Computed values

formula  system  theory  remark  result
In-Ga-Zn oxide (amorphous, 1:4:1 metal atomic ratio)  Ga atom (bonded to 4 O at 1.82 to 1.88 Å) (the lower in coupling of 2 such), defect-free, quenched sample 7  LAK on r2SCAN geometries  such values missed their lab check; a learned potential made the glass; the sign means little, as η is near 1  quadrupole coupling C_Q of ⁷¹Ga 14.5 MHz
amorphous ternary oxide containing indium and gallium in a mole ratio of 1 to 1  Ga atom (bonded to 4 O; 3.24 Å from the defect) at interstitial H (charge +1; as a hydroxyl; nearest metals Ga at 2.5 Å, In at 2.6 Å, In at 2.9 Å, Ga at 3.1 Å and Ga at 3.2 Å)  r2SCAN meta-GGA  such values missed their lab check; a learned potential made the glass  quadrupole coupling C_Q of ⁷¹Ga 21.0 MHz; field-gradient asymmetry η 0.77
a-Ga₂O₃  Ga atom (bonded to 4 O at 1.82 to 1.86 Å) (the higher in coupling of 2 such), defect-free, quenched sample 6  r2SCAN with semicore states  such values missed their lab check; a learned potential made the glass  quadrupole coupling C_Q of ⁷¹Ga -10.9 MHz
amorphous ternary oxide containing gallium and zinc in a mole ratio of 1 to 1  Ga atom (bonded to 4 O; 3.79 Å from the defect) at an O vacancy holding two H (charge 0; as two H on metals; the missing O was bonded to 2 Ga and 1 Zn; nearest metals Ga at 1.8 Å, Ga at 2.1 Å, Zn at 2.1 Å, Ga at 3.5 Å and Zn at 3.7 Å)  HSE06 on r2SCAN geometries  such values missed their lab check; a learned potential made the glass  quadrupole coupling C_Q of ⁷¹Ga 22.0 MHz
amorphous ternary oxide containing indium and gallium in a mole ratio of 1 to 2  Ga atom (bonded to 5 O; 2.95 Å from the defect) at an O vacancy with one H 3.4 Å away (charge +1; as H on metal; the missing O was bonded to 1 In and 3 Ga; the metals nearest to the vacant site are Ga at 1.8 Å, Ga at 2.0 Å, Ga at 2.2 Å, In at 2.7 Å and Ga at 3.3 Å)  HSE06 on r2SCAN geometries  such values missed their lab check; a learned potential made the glass  quadrupole coupling C_Q of ⁷¹Ga 11.6 MHz
amorphous Ga-Zn oxide (Ga:Zn = 5:1)  Ga atom (bonded to 4 O; 3.71 Å from the defect) at an O vacancy holding one H (charge -1; as H on metal; the missing O was bonded to 3 Ga; nearest metals Ga at 1.5 Å, Ga at 1.5 Å, Ga at 1.8 Å, Ga at 3.3 Å and Ga at 3.5 Å)  HSE06 on r2SCAN geometries  such values missed their lab check; a learned potential made the glass; metals trap two of the electrons  quadrupole coupling C_Q of ⁷¹Ga 17.3 MHz
amorphous In-Ga oxide (In:Ga = 2:1)  Ga atom (with a share of the trapped electrons; neighbours O at 1.93, 1.94, 2.02 and 2.04 Å; nearest metal In at 2.80 Å; 3.29 Å from the defect) at interstitial H (charge -1; as a hydroxyl; nearest metals Ga at 2.5 Å, In at 2.7 Å, In at 2.8 Å, In at 3.0 Å and In at 3.1 Å)  LAK on r2SCAN geometries  such values missed their lab check; a learned potential made the glass; it may ionize in a larger cell; metals trap two of the electrons, and in HSE06 such forms are almost never as stable as charge +1; includes a lasting rearrangement of the glass; the sign means little, as η is near 1  quadrupole coupling C_Q of ⁷¹Ga -9.3 MHz; field-gradient asymmetry η 0.97
amorphous ternary oxide containing indium and gallium in a mole ratio of 1 to 5  Ga atom (bonded to 5 O; to 4 O without the defect; 2.47 Å from the defect) at interstitial H (charge +1; as a hydroxyl; nearest metals Ga at 2.5 Å, Ga at 2.6 Å, In at 2.8 Å, Ga at 2.8 Å and In at 2.9 Å)  HSE06 on r2SCAN geometries  such values missed their lab check; a learned potential made the glass  quadrupole coupling C_Q of ⁷¹Ga -25.1 MHz
amorphous ternary oxide containing gallium and zinc in a mole ratio of 2 to 1  Ga atom (bonded to 4 O; 3.62 Å from the defect) at an O vacancy (charge 0; the missing O was bonded to 2 Ga and 1 Zn; nearest metals Ga at 1.4 Å, Ga at 1.7 Å, Zn at 2.3 Å, Ga at 3.1 Å and Ga at 3.1 Å)  r2SCAN meta-GGA  such values missed their lab check; a learned potential made the glass  quadrupole coupling C_Q of ⁷¹Ga -11.2 MHz; field-gradient asymmetry η 0.59
amorphous In-Ga-Zn oxide (In:Ga:Zn = 2:3:1)  Ga atom (bonded to 4 O; 3.43 Å from the defect) at interstitial H (charge +1; as a hydroxyl; nearest metals Ga at 2.4 Å, Ga at 2.7 Å, Ga at 2.7 Å, Ga at 3.4 Å and In at 3.5 Å)  HSE06 on r2SCAN geometries  such values missed their lab check; a learned potential made the glass  quadrupole coupling C_Q of ⁷¹Ga 25.4 MHz
In-Ga-Zn oxide (amorphous, 3:2:1 metal atomic ratio)  Ga atom (bonded to 4 O; 3.67 Å from the defect) at an O vacancy holding one H (charge -1; as H on metal; the missing O was bonded to 1 In, 1 Ga and 1 Zn; nearest metals In at 1.9 Å, Ga at 2.0 Å, Zn at 2.4 Å, In at 2.5 Å and Ga at 3.0 Å)  HSE06 on r2SCAN geometries  such values missed their lab check; a learned potential made the glass; it may ionize in a larger cell; metals trap two of the electrons, and in HSE06 such forms are almost never as stable as charge +1; includes a lasting rearrangement of the glass  quadrupole coupling C_Q of ⁷¹Ga -16.6 MHz
In-Ga-Zn oxide (amorphous, 3:1:1 metal atomic ratio)  Ga atom (bonded to 5 O; 3.77 Å from the defect) at an O vacancy with one H 2.8 Å away (charge -1; as H on metal; the missing O was bonded to 3 In; the metals nearest to the vacant site are In at 1.6 Å, In at 1.8 Å, In at 2.3 Å, In at 3.2 Å and Ga at 3.6 Å)  r2SCAN meta-GGA  such values missed their lab check; a learned potential made the glass; it may ionize in a larger cell; metals trap two of the electrons, and in HSE06 such forms are almost never as stable as charge +1  quadrupole coupling C_Q of ⁷¹Ga -25.1 MHz; field-gradient asymmetry η 0.62